Calculated properties

crystal  system  functional  remark  result
free pair of neutral hydrogen and cesium atoms  state: lowest found, energy reference: free atoms  scalar-relativistic CCSD(T)  not checked against measurements  interaction energy (0.25 Å apart) 736.6 eV; interaction energy (0.35 Å apart) 348.9 eV; interaction energy (0.4 Å apart) 254.0 eV; interaction energy (0.45 Å apart) 190.5 eV; interaction energy (0.5 Å apart) 146.7 eV; interaction energy (0.6 Å apart) 91.15 eV
an isolated pair of neutral S and Pd atoms  lowest electronic state found, relative to the separate atoms  scalar-relativistic PBE0  not checked against measurements  interaction energy (2 Å apart) -2.646 eV
an isolated pair of neutral Li and Zr atoms  lowest electronic state found, relative to the separate atoms  scalar-relativistic Hartree-Fock  not checked against measurements  interaction energy (2.4 Å apart) 0.229 eV
an isolated pair of neutral Na and Cr atoms  lowest electronic state found, relative to the separate atoms  scalar-relativistic ωB97M-V  not checked against measurements  interaction energy (0.15 Å apart) 9249.4 eV; interaction energy (0.2 Å apart) 5273.2 eV; interaction energy (0.25 Å apart) 3301.8 eV; interaction energy (0.3 Å apart) 2232.4 eV; interaction energy (0.35 Å apart) 1571.3 eV; interaction energy (0.4 Å apart) 1091.0 eV
free pair of neutral rubidium and tungsten atoms  state: lowest found, energy reference: free atoms  scalar-relativistic MP2  not checked against measurements; lacks spin-orbit coupling, which matters here  interaction energy (1.1 Å apart) 144.7 eV; interaction energy (1.2 Å apart) 94.52 eV; interaction energy (1.3 Å apart) 62.64 eV; interaction energy (1.4 Å apart) 41.63 eV; interaction energy (1.5 Å apart) 27.85 eV; interaction energy (1.6 Å apart) 18.56 eV
free pair of neutral iodine and tungsten atoms  state: lowest found, energy reference: free atoms  scalar-relativistic CCSD(T)  not checked against measurements; lacks spin-orbit coupling, which matters here  interaction energy (1.2 Å apart) 134.3 eV; interaction energy (1.3 Å apart) 89.90 eV; interaction energy (1.4 Å apart) 60.41 eV; interaction energy (1.5 Å apart) 39.54 eV; interaction energy (1.6 Å apart) 25.52 eV; interaction energy (1.8 Å apart) 9.278 eV
free pair of neutral phosphorus and cadmium atoms  state: lowest found, energy reference: free atoms  scalar-relativistic ωB97M-V  not checked against measurements  interaction energy (1.2 Å apart) 45.96 eV; interaction energy (1.3 Å apart) 30.52 eV; interaction energy (1.4 Å apart) 20.36 eV; interaction energy (1.5 Å apart) 13.51 eV; interaction energy (1.6 Å apart) 8.835 eV; interaction energy (1.8 Å apart) 3.499 eV
free pair of neutral strontium and lead atoms  state: lowest found, energy reference: free atoms  scalar-relativistic Hartree-Fock  not checked against measurements; lacks spin-orbit coupling, which matters here  interaction energy (1.8 Å apart) 17.23 eV; interaction energy (2 Å apart) 9.224 eV; interaction energy (2.2 Å apart) 4.997 eV; interaction energy (2.4 Å apart) 2.160 eV; interaction energy (2.6 Å apart) 0.490 eV; interaction energy (2.8 Å apart) -0.414 eV